Computed values

LaSc2Cu in P4mm, on the lattice of LaY2Cu
functional: HSE12s
frequency of the lowest Γ-point optical mode (negative values denote imaginary frequencies): 58.75 cm⁻¹

SnGeSe4 in I-4
functional: HSE
calculated band gap: 2.36 eV

Li2CdCl2Br2 in Cmmm
functional: HSE
bulk modulus K: 23 GPa

Ba2N2Br in C2/c, -0.8% uniaxial strain along [100]
functional: GGA-PBEsol
frequency of the lowest Γ-point optical mode (negative values denote imaginary frequencies): 62.91 cm⁻¹

Pd5Ge in C2/m, on the lattice of Cu5Ge
functional: r²SCAN
remark: without LO-TO splitting
highest optical phonon frequency at Γ: 345 cm⁻¹

TiTa2C2 in Immm
functional: r²SCAN+rVV10
enthalpy of formation: -0.77 eV atom⁻¹

caesium oxide in Fm-3m, on the lattice of Rb2O
functional: LDA (VWN)
calculated band gap: 1.85 eV
measured: Cs2O (R-3m): band gap = 2.0 eV (n-type)

Cr5S4 in I4/m, on the lattice of V5S4
functional: LDA
electronic DOS in a window of about ±0.2 eV centered on the Fermi energy: 1.042 states/eV per atom
spin polarisation near the Fermi level: 23.18 %
maximum site-projected spin moment: 1.189 μB